Computed values

| formula | symmetry | system | functional | remark | result | lab value |
|---|---|---|---|---|---|---|
| Ti5Pt | Cmmm, orthorhombic | - | r2SCAN meta-GGA | - | Debye temperature (elastic) 318.2 K | - |
| KScSeTe | R3m | - | PBEsol on HSE06 bands + SOC | - | orientation-averaged electron mobility at 300 K 26.95 cm² V⁻¹ s⁻¹; basal-plane component of the electron mobility tensor at 300 K 31.34 cm² V⁻¹ s⁻¹; electron mobility parallel to c at 300 K 18.18 cm² V⁻¹ s⁻¹; isotropically averaged hole mobility (T = 300 K) 63.06 cm² V⁻¹ s⁻¹; 300 K ab-plane hole mobility μh 88.64 cm² V⁻¹ s⁻¹; μh along c at 300 K 11.91 cm² V⁻¹ s⁻¹ | - |
| Ti3Cu4 | I4/mmm, tetragonal | uniaxial strain ∥ [001]: -0.5% | r2SCAN meta-GGA | - | lattice parameter a 3.120 Å; c lattice constant 19.68 Å; theoretical density 6.898 g/cm³; mean nearest-neighbour distance 2.574 Å; d_min(Cu–first shell) 2.539 Å; d_max from Cu to its first coordination shell 3.120 Å | unstrained Ti3Cu4 (tetragonal, I4/mmm): a = 3.13, c = 19.94 Å |
| LaInF6 | Fm-3m, cubic | +2% (001) biaxial strain | HSE06 hybrid DFT | - | computed lowest direct bandgap 8.034 eV; strain energy per atom 10.07 meV per atom; average of the two in-plane principal stresses (tension taken as positive) 3.582 GPa | - |
| YScSb | P4/nmm, tetragonal | - | vdW-DF-cx | - | computed band gap Eg 0.00 eV | - |
| SrPt2SiAl | I-4m2, tetragonal | - | HSE06 hybrid DFT | - | volume per atom 19.3 Å³ per atom | - |
| CsK3BeBi2 | R3m | - | HLE16 | - | average electron effective mass 0.34 m_0 | - |
| LuSbO4 | P2/c | - | r2SCAN meta-GGA | - | wavenumber of the lowest-lying optical phonon at the Brillouin zone centre (negative if imaginary) 103.9 cm^-1 | - |
| Hg4MgZnSe4Te2 | C222, orthorhombic | - | DFT (PBEsol) | - | G_VRH 15.17 GPa; VRH-averaged elastic modulus E 41.23 GPa; largest normal-mode wavenumber at the simulation cell's Brillouin-zone center 265.4 cm^-1; energy of mixing ΔE_mix (reference states: Hg2ZnSe2Te and Hg2MgSe2Te, both in space group I-4m2) -1.243 meV per atom; VRH Poisson's ratio 0.359; polycrystalline longitudinal elastic wave velocity vl 3.137 km/s | - |
| CsZnTlF4 | I4mm, tetragonal | - | r2SCAN meta-GGA | - | lattice parameter a 4.179 Å; c lattice constant 14.62 Å; theoretical density 6.226 g/cm³; mean nearest-neighbour distance 2.260 Å; d_min(Tl–first shell) 2.778 Å; d_max from Tl to its first coordination shell 2.956 Å | - |
| AuNi7 | Fm-3m, cubic | - | EAM (force field) | - | bulk modulus B0 168 GPa | - |
| LiLaAg2P2 | P-3m1, trigonal | - | DFT (PBEsol) | doubtful: the gap is so narrow that the bands may be crossed or inverted | computed band gap Eg 0.04 eV | - |
| MgZnS2 | R-3m, rhombohedral | - | GW (G0W0@r2SCAN) | - | computed lowest direct bandgap 4.077 eV | - |
| V3Te | Pm-3n, cubic | - | r2SCAN meta-GGA | - | formation energy -0.19 eV atom⁻¹ | - |
| Sc3ZnAl2 | P4/mmm, tetragonal | -3% (110) biaxial strain | MACE-MPA-0 (machine-learned potential) | - | wavenumber of the lowest-lying optical phonon at the Brillouin zone centre (negative if imaginary) 115.1 cm^-1 | - |
| ZnSnPAs | R3m, rhombohedral | - | MACE-MPA-0 (machine-learned potential) | - | G_VRH 22.32 GPa; VRH-averaged elastic modulus E 58.25 GPa; single-crystal elastic constant C11 106.8 GPa; single-crystal elastic constant C12 47.90 GPa; single-crystal elastic constant C13 23.21 GPa; single-crystal elastic constant C33 66.64 GPa | - |
| Ru2TiMoSi4 | Pm, monoclinic | - | r2SCAN meta-GGA | - | average distance from the Ru site to its 7 nearest neighbors 2.534 Å | - |
| CdHf3N4 | Pm-3m | - | HSE12s | - | volume per atom 11.9 Å³ per atom | - |
| Al2S2BrI | Pmm2, orthorhombic | - | r2SCAN+D4 | doubtful | hole conductivity effective mass (directional harmonic mean) 0.486 m_0 | - |
| Ca2PtB | R3m | - | DFT (PBEsol) | - | mean density of states in a window of roughly ±0.2 eV centred on EF 0.830 states/eV per atom; direction-averaged ωp 4.977 eV; in-plane Drude plasma frequency 5.760 eV; Drude ħω_p (c-axis component) 2.821 eV; product of resistivity and electron mean free path, averaged over directions 11.71 10⁻¹⁶ Ω m²; ρ0λ within the basal plane 9.103 10⁻¹⁶ Ω m² | - |
| CsNaZn2P2 | P4mm | - | B3PW91 | - | computed band gap Eg 1.59 eV | - |
| Y2CuO2 | I4/mmm, tetragonal | - | DFT-LDA | - | formation energy -2.57 eV atom⁻¹ | - |
| Pd2Cu2InSn | I4mm, tetragonal | - | HSE06 hybrid DFT | - | formation energy -0.36 eV atom⁻¹ | - |
| Cs4Zn4AsP3 | Imm2, orthorhombic | - | HSE06 hybrid DFT | - | theoretical density 4.529 g/cm³; mean nearest-neighbour distance 2.853 Å; lattice parameter a 4.168 Å; unit cell dimension b 23.41 Å; c lattice constant 7.222 Å; mean bond length at the P site for 3-fold coordination 2.393 Å | - |